1. Ti2InAlC [P4/mmm]: DFT (r2SCAN) phonon-limited resistivity at 300 K 44.4 μΩ cm
2. RuRh3 [P4/mmm]: DFT (PBEsol) phonon-limited resistivity at 300 K 6.9 μΩ cm
3. NbMoAs2 [Imm2]: DFT (PBEsol) phonon-limited resistivity at 300 K 24.4 μΩ cm
4. Ru2CuAl9 [P-3m1]: DFT (PBEsol) phonon-limited resistivity at 300 K 23.9 μΩ cm